Simulation summary

[transition-state theory on r2SCAN+rVV10] clean ruthenium (0001) surface, RuO4 adsorbed on a full inhibitor layer of butanoic acid (bound by nPrCOOH → C4H7O2* + ½ H2; 6.3 per nm²), less one molecule per cell,, 10 Pa gas pressure, 1.57 nm² cell (remark: not checked against measurements; it binds more strongly between the inhibitors; the adsorbed precursor is ionized, so this holds only at about one per cell; with estimated vibrations): log₁₀ of the equilibrium fractional surface coverage of the undissociated molecule at 250 °C, reactions excluded = -2.4
[transition-state theory on optB88-vdW//r2SCAN+rVV10] bare W(110), H2 adsorbed on a full inhibitor layer of octylphosphonic acid (bound by OctPO3H2 → PC8H18O3* + ½ H2; 5.4 per nm²), 1.48 nm² cell, gas at 10 Pa (remark: r2SCAN+rVV10 missed its lab check on layers' densities and losses): log₁₀ of the equilibrium fractional surface coverage of the undissociated molecule at 250 °C, reactions excluded = -11.1
[transition-state theory on rev-vdW-DF2//r2SCAN+rVV10] a-Al₂O₃ (7.2 OH/nm²), H2 adsorbed on a full inhibitor layer of butyltrihydroxysilane (bound by Si(nBu)(OH)3 + OH* → SiC4H11O3* + H2O; 3.6 per nm²), 10 Pa gas pressure, 1.11 nm² cell (remark: r2SCAN+rVV10 missed its lab check on layers' densities and losses; one patch of a glass that a learned potential made; the slab has a lower form): log₁₀ of the equilibrium fractional surface coverage of the undissociated molecule at 250 °C, reactions excluded = -7.7
[transition-state theory on rev-vdW-DF2//r2SCAN+rVV10] bare Cu(111), H2O adsorbed on a full inhibitor layer of 1-hexyne (bound by BuCCH → C6H9* + ½ H2; 6.1 per nm²), 1.48 nm² cell, gas at 10 Pa (remark: r2SCAN+rVV10 missed its lab check on layers' densities and losses; includes a rearrangement of the surface): log₁₀ of the equilibrium fractional surface coverage of the undissociated molecule at 250 °C, reactions excluded = -11.3
[transition-state theory on optB88-vdW//r2SCAN+rVV10] hydroxylated α-cristobalite SiO₂(101) (4.9 single silanols/nm²), bis(ethylbenzene)molybdenum adsorbed, 10 Pa gas pressure, 1.63 nm² cell (remark: not checked against measurements): log₁₀ of the equilibrium fractional surface coverage of the undissociated molecule at 250 °C, reactions excluded = -3.5
[transition-state theory on optB88-vdW//r2SCAN+rVV10] a-HfO₂ (6.7 OH/nm²), Si3H8 adsorbed, 10 Pa gas pressure, 1.19 nm² cell (remark: not checked against measurements; one patch of a glass that a learned potential made): log₁₀ of the equilibrium fractional surface coverage of the undissociated molecule at 250 °C, reactions excluded = -5.2
[transition-state theory on rev-vdW-DF2//r2SCAN+rVV10] bare TiN(100), bis(cyclopentadienyl)nickel adsorbed on a full inhibitor layer of aniline (bound by aniline → C6H6N* + ½ H2; 4.5 per nm²), 1.78 nm² cell, gas at 10 Pa (remark: not checked against measurements; its electronic state is in doubt; with estimated vibrations): log₁₀ of the equilibrium fractional surface coverage of the undissociated molecule at 250 °C, reactions excluded = -9.4
[transition-state theory on r2SCAN+rVV10] clean molybdenum (110) surface, MoF6 adsorbed on a full inhibitor layer of butylphosphonic acid (bound by BuPO3H2 → PC4H10O3* + ½ H2; 5.9 per nm²), 10 Pa gas pressure, 1.54 nm² cell (remark: not checked against measurements; each molecule is taken to wait as the bound ion; the adsorbed precursor is ionized, so this holds only at about one per cell; with estimated vibrations): log₁₀ of the equilibrium fractional surface coverage of the undissociated molecule at 400 °C, reactions excluded = -0.9
[transition-state theory on optB88-vdW//r2SCAN+rVV10] clean distorted cubic-phase TaN(100), HfCl4 adsorbed on a full inhibitor layer of acetic acid (bound by AcOH → C2H3O2* + ½ H2; 5.2 per nm²), less one molecule per cell,, 10 Pa gas pressure, 1.54 nm² cell (remark: not checked against measurements; its electronic state is in doubt; the ideal slab's distortion is peculiar to this cell; with estimated vibrations): log₁₀ of the equilibrium fractional surface coverage of the undissociated molecule at 250 °C, reactions excluded = 0.0
[transition-state theory on rev-vdW-DF2//r2SCAN+rVV10] amorphous MoO₃, OH coverage 4.1 nm⁻² (native MoOx model), bis(ethylcyclopentadienyl)ruthenium adsorbed on a full inhibitor layer of (dimethylamino)trimethylsilane (bound by SiMe3(NMe2) + H* → SiC3H9* + C2H7N; 2.7 per nm²), less one molecule per cell,, 10 Pa gas pressure, 1.46 nm² cell (remark: not checked against measurements; one patch of a glass that a learned potential made; with estimated vibrations): log₁₀ of the equilibrium fractional surface coverage of the undissociated molecule at 250 °C, reactions excluded = -4.9